First-principles data

| Crystal | Space group | Functional | Atomic volume [Å³ per atom] |
|---|---|---|---|
| orthorhombic Cd2HgSeTe2 | Imm2 | PET-OMAD-S (machine-learned potential) | 32.3 |
| tetragonal ordered AlP0.75As0.25 | I-42m | DFT-PBEsol | 21.0 |